Computed values

When the reaction [C6H5FN]* + HfCl4 → Cl* + [C6H5FN]HfCl3 at a full inhibitor layer of FC6H4NH2 (bound by FC6H4NH2 + OH* → C6H5NF* + H2O; 3.3 per nm²) on amorphous HfO2 with 6.7 OH per nm² (1.19 nm² cell, gas at 10 Pa) is calculated with transition-state theory on HSE06-D3(BJ)//r2SCAN+rVV10 (remark: not checked against measurements; from a constrained structure, not a true saddle; one patch of a glass that a learned potential made; the constraint may raise the top; with estimated vibrations), the log10 of the forward rate constant from the adsorbed state (s⁻¹) at 250 °C is 7.2.